Formula & Case & Functional & Result \\
\hline
aqueous [GeF2(OH)2(H2O)2] & octahedral, singlet & B3LYP-D4/C-PCM with 12 explicit outer waters & mean bond length from Ge to F 1.856 Å; mean bond length from Ge to hydroxide 1.837 Å; mean bond length from Ge to water 1.971 Å; number of hydrogen bonds donated to the outer waters 5; number of hydrogen bonds accepted from the outer waters 5 \\
[GeF2(OH)4]²⁻ dissolved in water & octahedral, singlet & B3LYP-D4/C-PCM with 12 explicit outer waters & mean bond length from Ge to F 1.888 Å; mean bond length from Ge to hydroxide 1.895 Å; number of hydrogen bonds donated to the outer waters 4; number of hydrogen bonds accepted from the outer waters 9 \\
[GeF3(OH)(H2O)2](aq) & octahedral, singlet & B3LYP-D4/C-PCM with 12 explicit outer waters & mean bond length from Ge to F 1.826 Å; mean bond length from Ge to hydroxide 1.836 Å; mean bond length from Ge to water 1.962 Å; number of hydrogen bonds donated to the outer waters 4; number of hydrogen bonds accepted from the outer waters 3 \\
aqueous [GeF(OH)4]⁻ & trigonal bipyramidal, singlet & B3LYP-D4/C-PCM with 12 explicit outer waters & mean bond length from Ge to F 1.889 Å; mean bond length from Ge to hydroxide 1.828 Å; number of hydrogen bonds donated to the outer waters 4; number of hydrogen bonds accepted from the outer waters 6 \\